DFT results

Calculations on B on Ga's site next to a vacancy of As in zinc-blende GaAs (F-43m) (charge 0, spin 1/2, about Cs symmetry, nucleus: As with 4 Ga at 2.45 to 2.46 Å, 5.87 Å from the atom with the most spin) with HSE06 hybrid DFT (remark: this charge is never the stable one; the isotropic part lacks core polarization; in a test radical the isotropic part was over 25% off the all-electron value) yield a ⁷⁵As hyperfine principal component A1 (ordered by increasing magnitude) of 67.1 MHz, a ⁷⁵As A-tensor principal value (second largest in magnitude) of 68.0 MHz and an arsenic-75 hyperfine tensor eigenvalue with the largest absolute value of 86.5 MHz.